{"compound": "orthorhombic ordered Cd₀.₇₅Zn₀.₂₅Se", "space_group": "Amm2, No. 38", "system": "shear strain of +2.4% between the [010] and [100] directions", "method": "PET-OMat-S (machine-learned potential)", "lowest optical phonon frequency at Γ (imaginary shown as negative) [cm^-1]": 34.83}